TiHfCN [P4mm] by HSE06 hybrid DFT → cell volume per atom 11.0 Å³ per atom
AgAuIn2 [Amm2] by HSE06 hybrid DFT (remark: doubtful: it includes the strain energy of another functional's geometry) → formation enthalpy -0.12 eV atom⁻¹